{"compound": "Zr4PN2", "space_group": "Cmcm", "system": "point defect O_{N}, 1 out of 8", "method": "r2SCAN+D3(BJ)", "DOS within ~0.4 eV of E_F [states/eV per atom]": 0.444}
{"compound": "Y2Pd2In", "space_group": "P4/mbm", "system": "(100)-oriented surface, 3.8-Å-thick slab", "method": "MS-B86bl", "remark": "doubtful", "DOS within ~0.2 eV of E_F [states/eV per atom]": 0.723}
{"compound": "BaIrS2", "space_group": "Cmcm", "method": "MACE-MPA-0 (machine-learned potential)", "volume [Å^3/atom]": 25}
{"compound": "Cd5Hg2Se7", "space_group": "P1", "system": "neutral point defect Hg_{i}, 28-atom simulation cell", "method": "DFT-HSE06", "theoretical largest E_g near the Fermi energy [eV]": 0.495, "theoretical E_LUMO − E_HOMO [eV]": 0.495}
{"compound": "BaAg2GeS4", "space_group": "I222", "method": "optB86b-vdW", "remark": "doubtful: it includes the strain energy of another functional's geometry", "ΔH_f [eV per atom]": -0.9}
{"compound": "NaMg2AlSe2S2", "space_group": "Fmm2", "method": "DFT (LDA)", "m_e* [m_0]": 0.23}
{"compound": "Y3AsTe2", "space_group": "P-3m1", "system": "neutral point defect V_{As}, 54-atom simulation cell", "method": "WC", "DOS within ~0.4 eV of E_F [states/eV per atom]": 0.499}
{"compound": "Pd2AgSb", "space_group": "Fm-3m", "system": "(110)-oriented surface, 4.6-Å-thick slab", "method": "DFT-PBEsol", "γ_surf [J/m2]": 0.9}
{"compound": "2H-ScCuO2", "space_group": "P6_3/mmc", "system": "point defect Nb_{Cu}, 1 out of 8", "method": "DFT-PBEsol", "remark": "doubtful: differences from other cells or methods may come from unequal k-meshes, smearings or other settings", "largest single-site spin moment (m_max) [μ_B]": 0.751}
{"compound": "YAg5Al7", "space_group": "C2", "system": "neutral Al vacancy (next to 4 Ag and 6 Al), 26-atom cell, from the pure elements", "method": "DFT-r2SCAN", "formation energy E_f [eV]": 0.6}
{"compound": "wurtzite magnesium telluride", "system": "point defect Mo_{Mg}, 1 out of 24", "method": "mTASK", "net spin magnetic moment per cell [μ_B]": 4.006, "largest single-site spin moment (m_max) [μ_B]": 3.357}
{"compound": "dicopper trioxide (Cu2O3)", "space_group": "Cmmm", "system": "neutral point defect V_{Cu} (site 1 of 3), 30-atom supercell, Cu-rich conditions", "method": "SevenNet-0 (machine-learned potential)", "formation energy E_f [eV]": 4.2}
{"compound": "Cs2SCl4Br2", "space_group": "I4/mmm", "system": "(101)-oriented surface, 11.9-Å-thick slab", "method": "DFT-HSE06", "theoretical direct gap E_g,dir [eV]": 2.937}
{"compound": "Mn3InGaAl", "space_group": "Pm", "method": "PBEsol+DMFT", "largest long-lived d-shell local moment in the paramagnetic state [μ_B]": 3.166, "max. instantaneous d moment [μ_B]": 3.391}
{"compound": "CaRhCoP2", "space_group": "I-4m2", "system": "neutral point defect Rh_{Co}, 25-atom simulation cell", "method": "DFT-r2SCAN", "DOS within ~0.4 eV of E_F [states/eV per atom]": 0.424, "spin polarisation of the electronic states near the Fermi level [%]": 18.45, "net spin magnetic moment per cell [μ_B]": 5.273, "largest single-site spin moment (m_max) [μ_B]": 1.131}
{"compound": "TaO2", "space_group": "P21/c", "system": "(010) surface, 7.2 Å film", "method": "DFT-PBEsol", "E_vac − E_VBM [eV]": 4.4}